Calculated properties

monoclinic AsPd5 (No. 12)
functional: r2SCAN meta-GGA
mass density: 11.12 g/cm^3
energy above the convex hull of competing phases: -17 meV per atom
cohesive energy Ec: 4.17 eV/atom
total density of states (TDOS) at EF: 0.49 per eV per atom
lab value: AsPd5 (monoclinic): density = 11.37 g/cm³ (single crystal, calculated from X-ray cell, X-ray diffraction)

rhombohedral Ag2CaCdCl6 (No. 148)
functional: r²SCAN+rVV10
mass density: 3.94 g/cm^3
energy above the convex hull of competing phases: 33 meV per atom
cohesive energy Ec: 3.28 eV/atom

rhombohedral La7Mo7O30 (No. 148)
functional: r²SCAN+U
mass density: 6.09 g/cm^3
energy above the convex hull of competing phases: 1 meV per atom

tetragonal AsFMnSr (No. 129)
functional: r2SCAN meta-GGA
mass density: 5.06 g/cm^3
energy above the convex hull of competing phases: -55 meV per atom
cohesive energy Ec: 4.42 eV/atom

hexagonal AsRbSr (No. 187)
functional: r²SCAN+rVV10
mass density: 3.28 g/cm^3
cohesive energy Ec: 2.65 eV/atom
total density of states (TDOS) at EF: 0.011 per eV per atom

tetragonal Hg2InMg2 (No. 107)
functional: DFT (PBE)
mass density: 8.17 g/cm^3
energy above the convex hull of competing phases: 40 meV per atom
cohesive energy Ec: 1.28 eV/atom
total density of states (TDOS) at EF: 0.36 per eV per atom

monoclinic P2PtSi2 (No. 4)
functional: r²SCAN+rVV10
mass density: 6.25 g/cm^3
cohesive energy Ec: 5.04 eV/atom
total density of states (TDOS) at EF: 0.038 per eV per atom

Ti2NbAu (P42/mmc)
functional: r²SCAN+rVV10
mass density: 9.55 g/cm^3
energy above the convex hull of competing phases: 14 meV per atom
cohesive energy Ec: 5.42 eV/atom
total density of states (TDOS) at EF: 0.63 per eV per atom

hexagonal CCuY (No. 194)
functional: r2SCAN meta-GGA
mass density: 6.57 g/cm^3
energy above the convex hull of competing phases: 300 meV per atom
cohesive energy Ec: 5.27 eV/atom
total density of states (TDOS) at EF: 0.26 per eV per atom

NaCaPd2H4 (P4/mmm)
functional: r2SCAN meta-GGA
mass density: 5.06 g/cm^3
energy above the convex hull of competing phases: -6 meV per atom
cohesive energy Ec: 3.07 eV/atom
total density of states (TDOS) at EF: 0.14 per eV per atom

orthorhombic Cu3Se2TaTe2 (No. 35)
functional: r2SCAN meta-GGA
mass density: 6.61 g/cm^3
energy above the convex hull of competing phases: 2 meV per atom
cohesive energy Ec: 4.12 eV/atom

Pr2CoGaO6 (R-3)
functional: r²SCAN+U
mass density: 7.51 g/cm^3
energy above the convex hull of competing phases: -2 meV per atom